Calculated properties

Within r2SCAN+rVV10, the reaction N (adatom) + P (top layer) → N (top layer) + P (adatom) (incorporation of an adatom) on clean (110) surface of InP (1.47 nm² surface cell) (remark: includes a rearrangement of the surface) is found to have an average bond length between N in the topmost layer and the host atoms of 2.08 Å.